Calculated properties

[EAM (force field)] AgCuPt (space group #156): Voigt–Reuss–Hill shear modulus = 50.69 GPa, polycrystalline Young's modulus (Hill) = 136.4 GPa, elastic constant C11 = 256.2 GPa, elastic constant C12 = 131.8 GPa, elastic constant C13 = 88.24 GPa, elastic constant C33 = 213.9 GPa
[PET-OMat-S (machine-learned potential)] SiO2 (silicon(IV) oxide) (space group #155): Voigt–Reuss–Hill shear modulus = 27.68 GPa, polycrystalline Young's modulus (Hill) = 72.69 GPa, elastic constant C11 = 77.39 GPa, elastic constant C12 = 29.54 GPa, elastic constant C13 = 61.52 GPa, elastic constant C33 = 227.8 GPa; vs experimental value: SiO2 (amorphous, fused quartz): shear modulus = 31 GPa (293 K); SiO2 (amorphous, vitreous): Young's modulus = 73 GPa (298 K)
[PBE] BaMg2P2 (space group #164): Voigt–Reuss–Hill shear modulus = 37.83 GPa, polycrystalline Young's modulus (Hill) = 91.10 GPa, elastic constant C11 = 97.71 GPa, elastic constant C12 = 27.65 GPa, elastic constant C13 = 27.17 GPa
[SevenNet-0 (machine-learned potential)] NbTiSiGe (space group #6): Voigt–Reuss–Hill shear modulus = 48.11 GPa, polycrystalline Young's modulus (Hill) = 129.6 GPa
[PBE] Ge3N4 (trigermanium tetranitride) (space group #227), in the Si3N4 lattice: Voigt–Reuss–Hill shear modulus = 205.7 GPa, polycrystalline Young's modulus (Hill) = 540.2 GPa, elastic constant C11 = 652.3 GPa, elastic constant C12 = 395.4 GPa, elastic constant C44 = 282.1 GPa; vs experimental value: unstrained Ge3N4 (γ, spinel, Fd-3m): shear modulus = 141 GPa (nanoindentation)
[rigid-ion Morse (force field)] TiO2 (titanium(IV) oxide) (space group #154): Voigt–Reuss–Hill shear modulus = 17.84 GPa, polycrystalline Young's modulus (Hill) = 50.19 GPa, elastic constant C11 = 119.0 GPa, elastic constant C12 = 63.90 GPa, elastic constant C13 = 80.18 GPa, elastic constant C33 = 120.3 GPa; vs experimental value: TiO2 (rutile, P42/mnm): shear modulus = 112.04 GPa (single crystal, 298 K, Hill average from single-crystal constants, ultrasonic pulse), Young's modulus = 283 GPa (ceramic)
[PET-OMat-S (machine-learned potential)] Ca2MnCuO6 (space group P4/mmm): Voigt–Reuss–Hill shear modulus = 64.26 GPa, polycrystalline Young's modulus (Hill) = 166.4 GPa, elastic constant C11 = 215.2 GPa, elastic constant C12 = 97.56 GPa, elastic constant C13 = 84.27 GPa, elastic constant C33 = 257.4 GPa
[MACE-MPA-0 (machine-learned potential)] Ti3Fe3Sn2 (space group P-6m2): Voigt–Reuss–Hill shear modulus = 24.71 GPa, polycrystalline Young's modulus (Hill) = 68.01 GPa, elastic constant C11 = 136.7 GPa, elastic constant C12 = 64.53 GPa, elastic constant C13 = 66.76 GPa, elastic constant C33 = 153.9 GPa
[SevenNet-l3i5 (machine-learned potential)] ReMoO6 (space group #99), in the WMoO6 lattice: Voigt–Reuss–Hill shear modulus = 60.56 GPa, polycrystalline Young's modulus (Hill) = 147.2 GPa, elastic constant C11 = 272.4 GPa, elastic constant C12 = 168.8 GPa, elastic constant C13 = 46.26 GPa, elastic constant C33 = 48.25 GPa
[SevenNet-0 (machine-learned potential)] NaAgSn (space group P63/mmc): Voigt–Reuss–Hill shear modulus = 15.92 GPa, polycrystalline Young's modulus (Hill) = 43.27 GPa, elastic constant C11 = 87.89 GPa, elastic constant C12 = 44.70 GPa, elastic constant C13 = 31.86 GPa, elastic constant C33 = 71.84 GPa
[Stillinger-Weber (force field)] ordered Cd0.5Zn0.5S0.125Te0.875 (space group #8): Voigt–Reuss–Hill shear modulus = 22.78 GPa, polycrystalline Young's modulus (Hill) = 59.90 GPa
[PET-OMat-S (machine-learned potential)] RuCo3Si8 (space group #166): Voigt–Reuss–Hill shear modulus = 60.29 GPa, polycrystalline Young's modulus (Hill) = 160.5 GPa, elastic constant C11 = 230.4 GPa, elastic constant C12 = 109.1 GPa, elastic constant C13 = 125.7 GPa, elastic constant C33 = 249.0 GPa
[PBE] Ge (germanium) (space group #63): Voigt–Reuss–Hill shear modulus = 35.04 GPa, polycrystalline Young's modulus (Hill) = 85.94 GPa, energy difference ΔE relative to the diamond-type (A4) structure = 85.43 meV/atom; vs experimental value: Ge (Fd-3m): shear modulus = 54.6 GPa, Young's modulus = 130 GPa
[PBEsol] ordered In0.5Al0.5N (space group #8): Voigt–Reuss–Hill shear modulus = 78.00 GPa, polycrystalline Young's modulus (Hill) = 202.0 GPa
[WC] fluorite calcium difluoride: Voigt–Reuss–Hill shear modulus = 42.21 GPa, polycrystalline Young's modulus (Hill) = 108.9 GPa, elastic constant C11 = 166.4 GPa, elastic constant C12 = 46.28 GPa, elastic constant C44 = 33.22 GPa; vs experimental value: shear modulus = 42.5 GPa (fluorite), Young's modulus = 96 GPa, C11 = 165 GPa (single crystal, 220 K), C12 = 43.98 GPa (single crystal, 298 K), C44 = 33.8 GPa (fluorite, single crystal, 295.5 K, adiabatic)
[PBEsol] Sn3Se2Te (space group P-3m1) (remark: doubtful): Voigt–Reuss–Hill shear modulus = 31.91 GPa, polycrystalline Young's modulus (Hill) = 79.83 GPa, elastic constant C11 = 94.90 GPa, elastic constant C12 = 26.19 GPa, elastic constant C13 = 40.60 GPa, elastic constant C33 = 75.86 GPa
[PBE] RbCaCl3 (space group Pm-3m): Voigt–Reuss–Hill shear modulus = 13.22 GPa, polycrystalline Young's modulus (Hill) = 33.48 GPa, elastic constant C11 = 53.00 GPa, elastic constant C12 = 9.36 GPa, elastic constant C44 = 9.34 GPa
[PET-MAD-S 1.6+D3(BJ) (machine-learned potential)] LiHgP (space group #216): Voigt–Reuss–Hill shear modulus = 33.58 GPa, polycrystalline Young's modulus (Hill) = 84.82 GPa, elastic constant C11 = 92.14 GPa, elastic constant C12 = 43.31 GPa, elastic constant C44 = 41.58 GPa, ν (Hill average) = 0.263
[EAM (force field)] NiFe (space group #221) (remark: doubtful: the cell is unstable against strain in DFT): Voigt–Reuss–Hill shear modulus = 40.91 GPa, polycrystalline Young's modulus (Hill) = 111.1 GPa, elastic constant C11 = 139.8 GPa, elastic constant C12 = 125.2 GPa, elastic constant C44 = 103.9 GPa, ν (Hill average) = 0.358
[MACE-MPA-0 (machine-learned potential)] WAlN2 (space group #156): Voigt–Reuss–Hill shear modulus = 73.50 GPa, polycrystalline Young's modulus (Hill) = 199.2 GPa, elastic constant C11 = 345.8 GPa, elastic constant C12 = 194.9 GPa, elastic constant C13 = 169.6 GPa, elastic constant C33 = 310.3 GPa
[EAM (force field)] CoCu3 (space group P63/mmc): Voigt–Reuss–Hill shear modulus = 53.28 GPa, polycrystalline Young's modulus (Hill) = 141.0 GPa, elastic constant C11 = 219.6 GPa, elastic constant C12 = 113.8 GPa, elastic constant C13 = 69.09 GPa, elastic constant C33 = 254.9 GPa
[MACE-MPA-0 (machine-learned potential)] Ge5Sn7 (space group P3m1): Voigt–Reuss–Hill shear modulus = 14.93 GPa, polycrystalline Young's modulus (Hill) = 40.27 GPa, elastic constant C11 = 65.04 GPa, elastic constant C12 = 34.53 GPa, elastic constant C13 = 29.62 GPa, elastic constant C33 = 82.24 GPa
[PET-OMAD-S (machine-learned potential)] TaNbN (space group #8): Voigt–Reuss–Hill shear modulus = 114.8 GPa, polycrystalline Young's modulus (Hill) = 298.5 GPa
[SevenNet-0 (machine-learned potential)] InGaScAlS6 (space group #8): Voigt–Reuss–Hill shear modulus = 21.21 GPa, polycrystalline Young's modulus (Hill) = 56.76 GPa, ν (Hill average) = 0.338, longitudinal sound velocity vl (polycrystalline) = 4.900 km/s, isotropic aggregate VS = 2.424 km/s, Debye temperature from elastic constants = 295.3 K
[PET-OMat-S (machine-learned potential)] LaSb2FeO6 (space group #146) (remark: doubtful: it relaxed to a cell whose proportions differ from the given one's by over 8%): Voigt–Reuss–Hill shear modulus = 18.50 GPa, polycrystalline Young's modulus (Hill) = 50.43 GPa, elastic constant C11 = 115.5 GPa, elastic constant C12 = 70.65 GPa, elastic constant C13 = 38.00 GPa, elastic constant C33 = 66.73 GPa
[GFN1-xTB (tight binding)] ordered Ga0.75In0.25As0.75Sb0.25 (space group #8): Voigt–Reuss–Hill shear modulus = 23.51 GPa, polycrystalline Young's modulus (Hill) = 62.32 GPa, ν (Hill average) = 0.325, Vickers hardness (empirical model) = 3.550 GPa, longitudinal sound velocity vl (polycrystalline) = 4.071 km/s, isotropic aggregate VS = 2.072 km/s
[rev-vdW-DF2] scacchite (MnCl2) (space group R-3m) (remark: not the ground state): Voigt–Reuss–Hill shear modulus = 12.02 GPa, polycrystalline Young's modulus (Hill) = 30.97 GPa, elastic constant C11 = 65.75 GPa, elastic constant C12 = 21.79 GPa, elastic constant C13 = 10.79 GPa, elastic constant C33 = 26.84 GPa
[PET-OMAD-S (machine-learned potential)] InB5AsSb5 (space group #8): Voigt–Reuss–Hill shear modulus = 52.73 GPa, polycrystalline Young's modulus (Hill) = 131.9 GPa, ν (Hill average) = 0.251, Vickers hardness (empirical model) = 7.963 GPa, longitudinal sound velocity vl (polycrystalline) = 5.080 km/s, isotropic aggregate VS = 2.930 km/s
[MACE-MPA-0 (machine-learned potential)] CaPdCoAs2 (space group #119): Voigt–Reuss–Hill shear modulus = 23.15 GPa, polycrystalline Young's modulus (Hill) = 62.77 GPa, ω_max(Γ) of the simulation cell = 201.5 cm-1
[PET-OMat-S (machine-learned potential)] Mn3PtPdNi (space group #25) (remark: not the ground state): Voigt–Reuss–Hill shear modulus = 42.30 GPa, polycrystalline Young's modulus (Hill) = 113.3 GPa, ν (Hill average) = 0.339, longitudinal sound velocity vl (polycrystalline) = 4.114 km/s, isotropic aggregate VS = 2.031 km/s, Debye temperature from elastic constants = 280.5 K
[MACE-MPA-0 (machine-learned potential)] vacancy-ordered double perovskite rubidium hexabromotellurate(IV) (space group #225): Voigt–Reuss–Hill shear modulus = 4.40 GPa, polycrystalline Young's modulus (Hill) = 11.40 GPa, elastic constant C11 = 13.61 GPa, elastic constant C12 = 7.08 GPa, elastic constant C44 = 5.38 GPa, ν (Hill average) = 0.295
[PET-OMAD-S (machine-learned potential)] ScTaCd2As2 (space group #22): Voigt–Reuss–Hill shear modulus = 36.95 GPa, polycrystalline Young's modulus (Hill) = 99.49 GPa, ν (Hill average) = 0.346, longitudinal sound velocity vl (polycrystalline) = 4.176 km/s, isotropic aggregate VS = 2.025 km/s, Debye temperature from elastic constants = 256.4 K